| Compound | Symmetry | Functional | Remark | Result |
|---|---|---|---|---|
| La₅NS₄ | I4/mmm | PET-OMat-S (machine-learned potential) | - | stiffness matrix element C44 24.59 GPa; νH 0.278; longitudinal sound velocity vl (polycrystalline) 4.796 km s⁻¹; transverse sound velocity vt of the polycrystalline aggregate 2.662 km s⁻¹; elastic-constant Debye temperature TD 305.1 K |
| Ga₃InN₂As₂ | R3m | PET-MAD-S 1.6 (machine-learned potential) | - | stiffness matrix element C44 39.14 GPa; νH 0.319; Vickers hardness (empirical model) 5.379 GPa; longitudinal sound velocity vl (polycrystalline) 4.779 km s⁻¹; transverse sound velocity vt of the polycrystalline aggregate 2.463 km s⁻¹; elastic-constant Debye temperature TD 314.8 K |
| Ga₅IrHf | P4/mmm | SevenNet-l3i5 (machine-learned potential) | doubtful: it relaxed to a cell whose proportions differ from the given one's by over 8% | stiffness matrix element C44 18.76 GPa; νH 0.417 |
| GaIn₂ScO₆ | R3 | SevenNet-0 (machine-learned potential) | - | stiffness matrix element C44 57.41 GPa; νH 0.339; longitudinal sound velocity vl (polycrystalline) 6.332 km s⁻¹; transverse sound velocity vt of the polycrystalline aggregate 3.129 km s⁻¹; elastic-constant Debye temperature TD 455.0 K |
| SrNi4Ga2 | I4/mcm | MACE-MPA-0 (machine-learned potential) | - | stiffness matrix element C44 26.66 GPa; νH 0.340; longitudinal sound velocity vl (polycrystalline) 4.448 km s⁻¹; transverse sound velocity vt of the polycrystalline aggregate 2.191 km s⁻¹; elastic-constant Debye temperature TD 294.3 K |
| Zn₃CdSe₄ | I4̄2m | Stillinger-Weber (force field) | - | stiffness matrix element C44 32.43 GPa; νH 0.300; longitudinal sound velocity vl (polycrystalline) 4.364 km s⁻¹; transverse sound velocity vt of the polycrystalline aggregate 2.333 km s⁻¹; elastic-constant Debye temperature TD 269.3 K |
| Al₄GaAs₂Sb₃ | R3m | MACE-MPA-0+D3(BJ) (machine-learned potential) | - | stiffness matrix element C44 24.24 GPa; νH 0.316; Vickers hardness (empirical model) 4.177 GPa |
| RhNaSe₂ | R3̄m | PET-OMat-S (machine-learned potential) | - | stiffness matrix element C44 19.28 GPa; νH 0.292; longitudinal sound velocity vl (polycrystalline) 3.940 km s⁻¹; transverse sound velocity vt of the polycrystalline aggregate 2.135 km s⁻¹; elastic-constant Debye temperature TD 257.4 K |
| Zn₃HgS₃Se | P3m1 | PET-OMat-S (machine-learned potential) | - | stiffness matrix element C44 22.75 GPa; νH 0.311 |
| ZnNiRuSc | F4̄3m | PBEsol | - | stiffness matrix element C44 76.40 GPa; νH 0.343; longitudinal sound velocity vl (polycrystalline) 5.358 km s⁻¹; transverse sound velocity vt of the polycrystalline aggregate 2.621 km s⁻¹; elastic-constant Debye temperature TD 365.0 K |
| La₂CSe | R3̄m | PBEsol | - | stiffness matrix element C44 57.38 GPa; νH 0.271; longitudinal sound velocity vl (polycrystalline) 4.754 km s⁻¹; transverse sound velocity vt of the polycrystalline aggregate 2.663 km s⁻¹; elastic-constant Debye temperature TD 306.6 K |
| Rh5InAl4 | P4/mmm | PET-OMat-S (machine-learned potential) | - | stiffness matrix element C44 82.88 GPa; νH 0.294; longitudinal sound velocity vl (polycrystalline) 5.774 km s⁻¹; transverse sound velocity vt of the polycrystalline aggregate 3.118 km s⁻¹; elastic-constant Debye temperature TD 427.6 K |
| W₆Ta | R3̄ | PET-MAD-S 1.6 (machine-learned potential) | - | stiffness matrix element C44 115.9 GPa; νH 0.277; longitudinal sound velocity vl (polycrystalline) 4.461 km s⁻¹; transverse sound velocity vt of the polycrystalline aggregate 2.476 km s⁻¹; elastic-constant Debye temperature TD 324.6 K |
| Rb3K2LiBi2 | R-3m | r2SCAN | - | stiffness matrix element C44 2.29 GPa; νH 0.299 |
| Ru₂ZrSi₂ | I4/mmm | MACE-MPA-0 (machine-learned potential) | - | stiffness matrix element C44 57.52 GPa; νH 0.328; longitudinal sound velocity vl (polycrystalline) 6.372 km s⁻¹; transverse sound velocity vt of the polycrystalline aggregate 3.225 km s⁻¹; elastic-constant Debye temperature TD 428.8 K |
| Al₃Co₂Ti | P4/mmm | MACE-MPA-0 (machine-learned potential) | - | stiffness matrix element C44 133.9 GPa; νH 0.268; longitudinal sound velocity vl (polycrystalline) 7.503 km s⁻¹; transverse sound velocity vt of the polycrystalline aggregate 4.224 km s⁻¹; elastic-constant Debye temperature TD 593.8 K |